First-principles data

Compound  Space group  System  Functional  Remark  Density of states within about 0.2 eV of the Fermi energy [states/eV per atom]
Hf<sub>2</sub>N<sub>3</sub>V(10-10)  P-3m1, no. 164  8.1 Å film  optB88-vdW  doubtful  0.513